According to r2SCAN+rVV10, Hg(HF2)F·H2O [P21/m] has a cell volume per atom of 9.5 Å3/atom.

At the rev-vdW-DF2 level, InO(NO<sub>3</sub>) [Aem2, No. 39] shows a cell volume per atom of 13.9 Å3/atom.

According to r2SCAN, gallium monoxide (GaO) [Pbca, No. 61] has a cell volume per atom of 14.3 Å3/atom.

At the r2SCAN+rVV10 level, Pt<sub>2</sub>TiS<sub>6</sub> [P-3m1, No. 164] shows a cell volume per atom of 19.2 Å3/atom.